DFT results

crystal  symmetry  case  theory  remark  result  measured
Li4In2Al2Se3S5  P1  -  PBEsol  -  formation energy -1.05 eV per atom  -
Sb6TeO12  #148  -  LDA  doubtful: it includes the strain energy of another functional's geometry  formation energy -1.50 eV per atom  -
HgPt3Mg4  #123  -  PET-OMat-S (machine-learned potential)  -  elastic constant C44 61.98 GPa; Poisson's ratio (Hill average) 0.360; longitudinal speed of sound in a polycrystal 3.607 km/s; transverse speed of sound in a polycrystal 1.686 km/s; elastic Debye temperature 219.9 K  -
Zn5Be2S7  #160  -  HSE06  -  volume 18.3 Å³ per atom  -
Al3NiRhPt  #99  -  PBEsol  -  elastic constant C33 222.5 GPa; elastic constant C44 108.3 GPa; Poisson's ratio (Hill average) 0.352; longitudinal speed of sound in a polycrystal 5.499 km/s; transverse speed of sound in a polycrystal 2.628 km/s; elastic Debye temperature 373.4 K  -
wurtzite-stannite Cu2CdGeS4  Pmn21  -  GLLB-SC  -  mean electron effective mass 0.17 electron masses  -
InSc2S  #194  -  PET-OMat-S (machine-learned potential)  -  formation energy -1.16 eV per atom  -
FeB2  #191  -  vdW-DF2  doubtful: it relaxed to a cell whose proportions differ from the given one's by over 8%  density of states within about 0.2 eV of the Fermi level 0.910 states/eV per atom; mean Fermi velocity 2.212 10⁵ m/s; spin polarisation near the Fermi level -58.67 %; shear modulus (Hill average) 73.22 GPa; Young's modulus (Hill average) 197.4 GPa; elastic constant C11 440.9 GPa  -
Ga2B2N3As  #44  -  r2SCAN  doubtful  mean electron effective mass 0.82 electron masses  -
Cr7Pb  I4/mmm  -  PBEsol  doubtful  formation energy 0.35 eV per atom  -
Zr2N2O  I4/mmm  -  GW (G0W0 from HSE06)  -  calculated smallest direct gap 3.385 eV  -
AlZn2NS2  #36  -  HSE06  -  formation energy -0.96 eV per atom  -
ZnMgSe2  #43  -  PBEsol  doubtful: it relaxed to a cell whose proportions differ from the given one's by over 8%  calculated band gap 1.87 eV  -
MnB2  P6/mmm  -  LDA  -  net magnetic moment 0.00 μB per atom  saturation moment per atom = 0.0833 μB (AlB2 type, bulk magnetic measurements)
Zn2Cu4MnMg  #123  under biaxial strain of -1.5% in the (100) plane  PBEsol+DMFT  -  largest lasting moment of a d shell in the paramagnet 3.271 μB; largest instantaneous moment of a d shell 3.438 μB  -
PbCsBr3  #167  -  mBEEF  -  formation energy -1.54 eV per atom  -